DFT results

[r²SCAN] tetragonal Ni₅InAs (P4/mmm): modulus of elasticity in shear = 71 GPa, Young's modulus of elasticity = 187 GPa
[r²SCAN] cubic Hf₃InN (Pm3̄m): formation enthalpy = -0.8 eV atom⁻¹
[the RPA on formation and cohesion (on r2SCAN's orbitals)] cubic MnFeCoGe (F4̄3m) (remark: from α-Mn and ferromagnetic hcp Co): compound formation energy from RPA total energies = -0.112 eV atom⁻¹
[r²SCAN] Cu3PS4 (Pmn21): magnetic moment per atom = 0.0 μ_B/atom
[r²SCAN] Sm2Ir3Ge5 (Ibam): D_calc = 11.27 g cm⁻³, E_compound − E_competing phases = -24 meV per atom, D(E_F) = 0.34 per eV per atom
[r²SCAN] tetragonal SrAgTeF (P4/nmm): magnetic moment per atom = 0.0 μ_B/atom
[r²SCAN] (001)-oriented orthorhombic CaTi₂SnO₆ surface (Amm2) (remark: may be polar): surface energy σ = 1.1 J m-2
[r²SCAN] monoclinic SbO₂(OH) (P2₁/c): formation enthalpy = -1.3 eV atom⁻¹